Calculated properties

amorphous InGaO_x (In/Ga = 1/1) (quenched, defect-free, sample ID 6) was studied in HSE06 ΔSCF on r²SCAN geometries (remark: such values missed their lab check; a learned potential made the glass), where its change in the average core-level separation E_b(O 1s) − E_b(In 3d) compared with the In2O3 crystal equals 0.07 eV and its change in the average O 1s − Ga 2p binding energy difference relative to crystalline β-Ga2O3 equals -0.20 eV.

Within r²SCAN ΔSCF, amorphous InGaO_x (In/Ga = 2/1) (quenched, defect-free, sample ID 7) (remark: such values missed their lab check; a learned potential made the glass) is found to have a change in the average core-level separation E_b(O 1s) − E_b(In 3d) compared with the In2O3 crystal of -0.02 eV and a change in the average O 1s − Ga 2p binding energy difference relative to crystalline β-Ga2O3 of -0.51 eV.

amorphous In-Zn oxide (In:Zn = 1:5) (defect-free, quenched sample 4) was studied in HSE06 ΔSCF on r²SCAN geometries (remark: such values missed their lab check; a learned potential made the glass), where its change in the average core-level separation E_b(O 1s) − E_b(In 3d) compared with the In2O3 crystal equals -0.13 eV and its change in the average core-level separation E_b(O 1s) − E_b(Zn 2p) compared with the ZnO crystal equals -0.37 eV.

Within r²SCAN ΔSCF, amorphous InGaO_x (In/Ga = 1/2) (quenched, defect-free, sample ID 4) (remark: such values missed their lab check; a learned potential made the glass) is found to have a change in the average core-level separation E_b(O 1s) − E_b(In 3d) compared with the In2O3 crystal of 0.13 eV and a change in the average O 1s − Ga 2p binding energy difference relative to crystalline β-Ga2O3 of -0.31 eV.